Q: What does RPBE-D3(0) on r2SCAN+rVV10 geometries give for a single Ar atom on free-standing single-layer 1H-MoSe2 with a monovacancy in the upper Se plane (remark: r2SCAN+rVV10 missed its lab check on the few such cases measured; bonds of the sheet break open; new bonds form within the sheet; partly strain, at r2SCAN+rVV10's lattice constant)?
A: The energy relative to the free gas (at the transition state for passing through) is 8.48 eV and the barrier to pass through the sheet from its physisorption well on the upper side is 8.62 eV.

Q: What does HSE06-D3(BJ) on r2SCAN+rVV10 geometries give for a single H2 molecule on suspended 1H-MoSe2 monolayer with one upper-face Se vacancy (V_Se) (remark: r2SCAN+rVV10 missed its lab check on the few such cases measured; one such state, which may not be the lowest)?
A: The energy relative to the free gas (dissociated and chemisorbed) is -0.393 eV.